## rhombohedral Bi2SSeTe (R3m)
PET-MAD-S 1.6+D3(BJ) (machine-learned potential) results
formation energy from the elements: -0.43 eV/atom

## rhombohedral Ga2NAs (R3m)
PBE+D3(BJ) results
volume: 17.0 Å³ per atom

## rhombohedral MgCoO3 (R-3)
PBE results
elastic stiffness c44: 77.46 GPa
largest atomic spin magnetic moment: 0.685 μB
VRH Poisson's ratio: 0.289
longitudinal sound speed in the polycrystalline material: 7.840 km s⁻¹
transverse elastic wave velocity in the polycrystal: 4.270 km s⁻¹
Debye temperature from elastic constants: 666.5 K

## orthorhombic GeZnO2 (Pmc21)
SevenNet-l3i5 (machine-learned potential) results
remark: doubtful: it relaxed to a cell whose proportions differ from the given one's by over 8%
lowest optical phonon frequency at Γ (imaginary shown as negative): 56.70 cm^-1

## orthorhombic GeSiO4 (Cmmm), +2% biaxial strain in the (100) plane
HSE06@PBE results
calculated min. direct gap: 4.442 eV

## trigonal Ge5Si3 (P3m1), +0.8% uniaxial strain along [1-100]
GFN1-xTB (tight binding) results
volume: 23.5 Å³ per atom

## orthorhombic BaBiO2I (Cmcm)
r2SCAN+D3(BJ) results
formation energy from the elements: -2.13 eV/atom

## Hf2ZrNb2N5 (Immm)
LAK results
electronic DOS in a window of about ±0.2 eV centered on the Fermi energy: 0.439 states/eV per atom

## TaNbC2 (P4/mmm), -0.75% uniaxial strain along [110]
TPSS results
volume: 11.2 Å³ per atom

## Sc2Te3 (R-3m)
SevenNet-l3i5+D3(BJ) (machine-learned potential) results
polycrystalline shear modulus in the Voigt-Reuss-Hill approximation: 17.13 GPa
Hill-averaged Young's modulus: 42.79 GPa
elastic stiffness c11: 54.44 GPa
elastic stiffness c12: 12.74 GPa
elastic stiffness c13: 18.92 GPa
elastic stiffness c33: 46.04 GPa

## tetragonal V3PdCd8 (P4/mmm)
PBEsol results
remark: not the ground state
electronic DOS in a window of about ±0.4 eV centered on the Fermi energy: 0.845 states/eV per atom
spin polarization near the Fermi level: 26.45 %
largest atomic spin magnetic moment: 2.418 μB

## rhombohedral In3Te4 (R-3m), +2.4% biaxial strain in the (0001) plane
PBE+D3(BJ) results
strain perpendicular to the (0001) plane: -2.880 %

## trigonal Au3CuSn4 (P-3m1), +0.8% uniaxial strain along [1-100]
PBEsol results
electronic DOS in a window of about ±0.2 eV centered on the Fermi energy: 0.347 states/eV per atom
energy difference ΔE with respect to the unstrained lattice: 0.196 meV/atom
uniaxial stress (tension positive): 0.380 GPa

## cubic LaTiO3
r2SCAN results
electronic DOS in a window of about ±0.2 eV centered on the Fermi energy: 0.408 states/eV per atom

## hexagonal In2GaAlO6 (P-6m2)
PBE+D3 results
formation energy from the elements: -2.02 eV/atom

## orthorhombic EuRhAu2Si2 (Cmmm)
PBE+U results
formation energy from the elements: -0.49 eV/atom

## tetragonal CdSnGe2O4 (P4mm)
rev-vdW-DF2 results
formation energy from the elements: -1.07 eV/atom

## tetragonal Ga2Ni2Sn (P4/mbm)
PBE results
formation energy from the elements: -0.14 eV/atom

## rhombohedral CdZnSi2O6 (R3)
PBEsol results
lattice parameter along the a axis: 4.835 Å
c-axis lattice parameter: 14.51 Å
mass density: 5.596 g/cm3
mean nearest-neighbor separation: 1.840 Å
shortest Cd–neighbor distance in the first coordination shell: 2.154 Å
longest center-to-vertex distance in the Cd coordination polyhedron: 2.420 Å

## trigonal LaYO3 (P3m1)
vdW-DF-cx results
volume: 14.8 Å³ per atom

## tetragonal LuNbO4 (P-4m2), at 5 GPa
PBE results
volume: 11.1 Å³ per atom

## B20 CoGe
rev-vdW-DF2 results
lowest optical phonon frequency at Γ (imaginary shown as negative): 132.6 cm^-1

## cubic ZrSe2 (Fm-3m)
PBEsol results
volume: 23.0 Å³ per atom

## orthorhombic Ga2InP2As (Imm2)
PBEsol results
K_0: 73 GPa

## TiRu2Al (P4/mmm), +2% uniaxial strain along [001]
PBEsol results
remark: without LO-TO splitting
top zone-centre optical mode: 345 cm^-1

## cubic Ga4Sb3P (P-43m), -0.5% biaxial strain in the (001) plane
PBEsol results
volume: 26.0 Å³ per atom

## rhombohedral PbSnS2 (R3m)
rev-vdW-DF2 results
formation energy from the elements: -0.39 eV/atom

## InBNAs (P3m1)
MACE-MPA-0 (machine-learned potential) results
polycrystalline shear modulus in the Voigt-Reuss-Hill approximation: 26.09 GPa
Hill-averaged Young's modulus: 69.97 GPa
elastic stiffness c11: 111.6 GPa
elastic stiffness c12: 37.76 GPa
elastic stiffness c13: 55.93 GPa
elastic stiffness c33: 153.7 GPa

## trigonal TaC (P3m1)
PBE results
electronic DOS in a window of about ±0.2 eV centered on the Fermi energy: 0.453 states/eV per atom

## hexagonal VSn2 (P6422)
PBEsol results
mass density: 8.364 g/cm3
mean nearest-neighbor separation: 2.852 Å
lattice parameter along the a axis: 5.215 Å
c-axis lattice parameter: 7.291 Å
average Sn-site bond length (10 nearest neighbors): 2.952 Å

## hexagonal Ti3MoS8 (P-6m2)
PBE results
remark: doubtful
electronic DOS in a window of about ±0.4 eV centered on the Fermi energy: 0.260 states/eV per atom

## orthorhombic LaAlO3 (Imma), -3% biaxial strain in the (001) plane, other dimensions held
PBE+D3 results
electron effective mass: 0.62 m₀